Computed values

[r2SCAN+rVV10] AsGaIn≡As• centre near the interface of Al2O3 on As-terminated In0.5Ga0.5As(001), 1.3 Å into the In0.5Ga0.5As from interface 1, the upper As-terminated (001) face of In0.5Ga0.5As against Al2O3, total charge 0, reaction: As-H + NH3 → As-NH2 + H2 (remark: one path at one site in one model; may include a change elsewhere in the stack; not checked against measurements): E(initial) w.r.t. isolated passivated site (q = 0) + gas-phase NH3 = -0.97 eV, ΔE_TS relative to a lone neutral passivated DB and NH3 gas = 1.09 eV, energy of the final configuration relative to an isolated uncharged passivated centre and one NH3 molecule in vacuum = 0.12 eV